Calculated properties

a-SiO$_{2}$ with 4.1 F/nm², ligand transfer F* + SnCl4 → Cl* + SnFCl3, which hands Cl to a top Si atom (originally bonded to 3 O and 1 F), 1.45 nm^2 surface supercell by RPBE//r²SCAN+rVV10 (remark: not checked against measurements; one patch of a glass that a learned potential made; the surface is metastable, as it has a lower form) -> reactant adsorption energy before reaction (negative means binding) 0.41 eV, reaction energy from the separated reactants to the separated products 0.82 eV, energy of the adsorbed products relative to the separated reactants, before desorption 2.02 eV, energy to desorb the gaseous product -1.20 eV
(0001) surface of β-Si$_{3}$N$_{4}$ covered by 6.0 NH$_{2}$ and 6.0 NH per nm², reaction N-H* + Fe(iPr-amd)2 → N-Fe(iPr-amd)* + HiPr-amd (first ligand exchange; iPr-amd = N,N'-diisopropylacetamidinato), periodic surface cell, 1.50 nm² by RPBE//r²SCAN+rVV10 (remark: not checked against measurements) -> reactant adsorption energy (negative if bound) 0.56 eV, reaction energy from separated reactants to separated products 0.99 eV, reaction energy at the most stable site found, from separated reactants to separated products 1.21 eV, E(adsorbed products) − E(separated reactants), before desorption 2.30 eV, desorption energy of the volatile product -1.31 eV